First-principles data

At the rev-vdW-DF2 level, Sn₈C₇Ge (P3m1, No. 156) (+1.6% biaxial (0001) strain at constant perpendicular cell length) (remark: doubtful) shows a strain-induced change in total energy of 6.877 meV atom⁻¹. At the GFN1-xTB (tight binding) level, ordered Sn₀.₅Ge₀.₂₅Si₀.₂₅ (P4̄m2, No. 115) (+1% strain along the [110] axis, no transverse cell relaxation) shows a strain-induced change in total energy of 0.758 meV atom⁻¹ and a σ (uniaxial, tension positive) of 0.861 GPa. According to rigid-ion Morse (force field), ZnSiO₃ (R32, No. 155) (-3% strain along the [0001] axis, no transverse cell relaxation) has a strain-induced change in total energy of 12.33 meV atom⁻¹ and a σ (uniaxial, tension positive) of -14.98 GPa. At the Stillinger-Weber (force field) level, 4H-ZnS (P6₃mc, No. 186) (biaxial ε∥ = +1.6%, (101̄0) plane) shows a strain-induced change in total energy of 2.880 meV atom⁻¹ and an avg. in-plane stress (+ = tension) of 1.470 GPa. At the PET-OMat-S (machine-learned potential) level, Ni₆Pd₃Fe₂Mn (Pmm2, No. 25) (biaxial ε∥ = +2.4%, (001) plane) shows a strain-induced change in total energy of 8.685 meV atom⁻¹ and an avg. in-plane stress (+ = tension) of 4.408 GPa. At the GFN1-xTB (tight binding) level, ordered W₀.₂₅Mo₀.₇₅Se₂ (P6̄m2, No. 187) (uniaxial [11̄00] strain of +0.5%) shows a strain-induced change in total energy of 0.202 meV atom⁻¹ and a σ (uniaxial, tension positive) of 0.653 GPa. According to DFT (PBEsol), α-AlLiO₂ (+1% biaxial (112̄0) strain at constant perpendicular cell length) has a strain-induced change in total energy of 1.766 meV atom⁻¹ and an avg. in-plane stress (+ = tension) of 3.400 GPa. According to Tersoff (force field), 21R-SiC (R3m) (+4.5% uniaxial strain along [0001]) has a strain-induced change in total energy of 33.19 meV atom⁻¹ and a σ (uniaxial, tension positive) of 22.74 GPa. At the PET-OMAD-S (machine-learned potential) level, In₃Ag₃Li₂ (Cm, No. 8) (biaxial ε∥ = +3%, (001) plane) shows a strain-induced change in total energy of 10.15 meV atom⁻¹ and an avg. in-plane stress (+ = tension) of 2.756 GPa. According to PET-MAD-S 1.6 (machine-learned potential), Rh5B4 (P63/mmc) (+2.4% biaxial strain in the (10-10) plane, other dimensions held) has a strain-induced change in total energy of 19.53 meV atom⁻¹ and an avg. in-plane stress (+ = tension) of 11.45 GPa. At the DFT (PBE) level, W3MoO12 (Pmm2) (+1.5% biaxial strain in the (001) plane) shows a strain-induced change in total energy of 7.973 meV atom⁻¹ and an avg. in-plane stress (+ = tension) of 6.186 GPa. At the DFT (PBEsol) level, SnSiSe4 (C2) (+1% biaxial strain in the (001) plane) shows a strain-induced change in total energy of 0.798 meV atom⁻¹ and an avg. in-plane stress (+ = tension) of 0.439 GPa. According to SevenNet-l3i5 (machine-learned potential), Sn₄AuGd₂ (P4̄m2, No. 115) (uniaxial [100] strain of -1.2%) has a strain-induced change in total energy of 0.328 meV atom⁻¹ and a σ (uniaxial, tension positive) of -0.324 GPa. At the PBE+D3(BJ) level, SnZrS₂Se₂ (Pm, No. 6) (biaxial ε∥ = +3.6%, (100) plane) shows a strain-induced change in total energy of 18.66 meV atom⁻¹ and an avg. in-plane stress (+ = tension) of 3.467 GPa. At the GFN1-xTB (tight binding) level, Al₅GaP₃As₃ (P3m1, No. 156) (biaxial ε∥ = +2%, (0001) plane) shows a strain-induced change in total energy of 7.318 meV atom⁻¹ and an avg. in-plane stress (+ = tension) of 2.598 GPa. At the rev-vdW-DF2 level, GeSb₂SeTe₃ (R3m, No. 160) (uniaxial [112̄0] strain of -1.5%) shows a strain-induced change in total energy of 1.189 meV atom⁻¹ and a σ (uniaxial, tension positive) of -0.850 GPa. According to PET-MAD-S 1.6 (machine-learned potential), ordered Hg₀.₂₅Zn₀.₇₅Te (Amm2, No. 38) (uniaxial [010] strain of -2%) has a strain-induced change in total energy of 2.183 meV atom⁻¹ and a σ (uniaxial, tension positive) of -1.150 GPa. At the GFN1-xTB (tight binding) level, In3GaN4 (P-43m) (+1.2% biaxial strain in the (110) plane) shows a strain-induced change in total energy of 2.041 meV atom⁻¹ and an avg. in-plane stress (+ = tension) of 1.678 GPa. According to PET-OMat-S+D3(BJ) (machine-learned potential), chalcopyrite CuAlS2 (I-42d) (+2% uniaxial strain along [001], other dimensions held) has a strain-induced change in total energy of 2.644 meV atom⁻¹ and a σ (uniaxial, tension positive) of 2.325 GPa. At the PET-OMAD-S+D3(BJ) (machine-learned potential) level, GaAlO3 (Cm) (+1% biaxial strain in the (001) plane) shows a strain-induced change in total energy of 2.205 meV atom⁻¹ and an avg. in-plane stress (+ = tension) of 3.539 GPa. According to PET-MAD-S 1.6 (machine-learned potential), SnSi₅Ge₆ (C2, No. 5) (biaxial ε∥ = +2%, (010) plane) has a strain-induced change in total energy of 6.663 meV atom⁻¹ and an avg. in-plane stress (+ = tension) of 2.290 GPa. At the CHGNet 0.3.0 (machine-learned potential) level, ordered Ge₀.₅₆₂₅Si₀.₄₃₇₅ (Pm, No. 6) (biaxial ε∥ = +2.4%, (100) plane) shows a strain-induced change in total energy of 4.235 meV atom⁻¹ and an avg. in-plane stress (+ = tension) of 1.335 GPa. According to DFT (PBE), K₂As₂SnS₆ (P3̄, No. 147) (+1.5% strain along the [112̄0] axis, no transverse cell relaxation) has a strain-induced change in total energy of 1.278 meV atom⁻¹ and a σ (uniaxial, tension positive) of 0.972 GPa. At the DFT-LDA level, ordered Si₀.₅Ge₀.₅ (P6̄m2, No. 187) (biaxial ε∥ = +1.6%, (101̄0) plane) shows a strain-induced change in total energy of 6.272 meV atom⁻¹ and an avg. in-plane stress (+ = tension) of 2.949 GPa. According to GFN1-xTB (tight binding), Sn₄Ge₃Si₅ (Cm, No. 8) (+3% biaxial (100) strain at constant perpendicular cell length) has a strain-induced change in total energy of 20.92 meV atom⁻¹ and an avg. in-plane stress (+ = tension) of 3.815 GPa. At the DFT (PBE) level, Al₂NP (R3m, No. 160) (biaxial ε∥ = -1.5%, (0001) plane) shows a strain-induced change in total energy of 4.845 meV atom⁻¹ and an avg. in-plane stress (+ = tension) of -3.259 GPa. According to DFT (PBEsol), alpha-LiH₂N (under +0.75% shear between [001] and [110]) has a strain-induced change in total energy of 0.020 meV atom⁻¹ and a stress in shear of 0.110 GPa. According to r²SCAN+D4, GaIn₂As₃ (P3m1, No. 156) (biaxial ε∥ = +1.5%, (0001) plane) has a strain-induced change in total energy of 4.602 meV atom⁻¹ and an avg. in-plane stress (+ = tension) of 1.833 GPa. At the DFT (PBEsol) level, HfSiO4 (P21) (-3% biaxial strain in the (001) plane) shows a strain-induced change in total energy of 2.777 meV atom⁻¹ and an avg. in-plane stress (+ = tension) of -0.711 GPa. According to PBE+D3(BJ), ordered GaTe₀.₇₅S₀.₂₅ (P3m1, No. 156) (biaxial ε∥ = -2%, (0001) plane) has a strain-induced change in total energy of 6.915 meV atom⁻¹ and an avg. in-plane stress (+ = tension) of -1.959 GPa. At the GFN1-xTB (tight binding) level, Ti4NbN5 (R-3m) (+1.6% uniaxial strain along [0001]) shows a strain-induced change in total energy of 1.845 meV atom⁻¹ and a σ (uniaxial, tension positive) of 4.167 GPa. At the PET-OMat-S (machine-learned potential) level, Al₃Ga₃N₅As (Cm, No. 8) (biaxial ε∥ = +1%, (010) plane) shows a strain-induced change in total energy of 2.201 meV atom⁻¹ and an avg. in-plane stress (+ = tension) of 2.799 GPa.